HSE predicts that a (100)-oriented surface of CoFeO(PO4) (Pnma) (terminated by O over Fe, from the bulk band edges) has an electron affinity of 5.59 eV. HSE gives the (111) surface of Mg2Ge3O8 (C2/m) (ending in O over GeO, from the bulk band edges) an electron affinity of 3.50 eV. HSE predicts that the Ge2SeS (110) surface (Pmc21) (terminated by SeS over Ge, from the bulk band edges) has an electron affinity of 4.01 eV. HSE predicts that the titanyl sulfate (021) surface (C2/c) (terminated by O (out of TiO) over half a layer of O, S (out of O2S), 2 O, O, Ti, O, half a layer of O and S, from the bulk band edges) has an electron affinity of 6.84 eV. HSE gives the (021) surface of ScAl7N8 (Cm) (ending in ScAl3N4 over N, from the bulk band edges) an electron affinity of 0.38 eV. HSE gives the Sr5As2OS (001) surface (P4/mmm) (terminated by Sr over As, from the bulk band edges) an electron affinity of 1.53 eV. r²SCAN+rVV10 predicts that the (001) surface of AgCuZnSiTe4 (I-4) (ending in Ag (out of AgCu) over 2 Te, from the bulk band edges) has an electron affinity of 3.95 eV. r²SCAN+U predicts that the BaMgCoF6 (111) surface (C2/c) (terminated by F over F and Mg, from the bulk band edges) has an electron affinity of 2.34 eV. HSE gives the (01-12) surface of Mg2CoCr3S8 (R-3m) (ending in half a plane of Cr over 2 S, from the bulk band edges) an electron affinity of 4.78 eV. r²SCAN predicts that the rhombohedral K2LiAlF6 (11-20) surface (terminated by 2 F over K2LiAlF2, from the bulk band edges) has an electron affinity of 0.34 eV. r²SCAN gives the (110) surface of Cu3N (Pm-3m) (ending in 2 Cu over CuN, from the bulk band edges) an electron affinity of 4.28 eV. r²SCAN predicts that the (110) surface of MgZn3Se4 (I-42m) (ending in MgZnSe2 over Zn2Se2, from the bulk band edges) has an electron affinity of 3.79 eV. r²SCAN gives the Ca2Ge3O8 (100) surface (C2/m) (terminated by Ca over 4 O, from the bulk band edges) an electron affinity of -0.47 eV. r²SCAN predicts that the (011) surface of BaP2O6 (P212121) (ending in BaO over PO2, from the bulk band edges) has an electron affinity of 0.02 eV. r²SCAN+rVV10 gives the Sr4BiPO (110) surface (I4mm) (terminated by half a layer of Sr over Sr2BiPO, from the bulk band edges) an electron affinity of 1.06 eV. HSE gives the Sb3AsTe6 (10-1) surface (P21/m) (terminated by Te over As, Te and Sb, from the bulk band edges) an electron affinity of 4.54 eV.